With r²SCAN, we obtain for AlBe4LiN4 (P-3m1, no. 164) a volume of 7.3 Å³ per atom. Calculations on InLa4Te3 (Pm-3m, no. 221) with r2SCAN+rVV10 yield a volume of 34.1 Å³ per atom. With r²SCAN, we obtain for SrAl2S4 (P4/nbm) a volume of 23.6 Å³ per atom. With r2SCAN+rVV10, we obtain for CaNaSb (F-43m, no. 216) a volume of 32.9 Å³ per atom.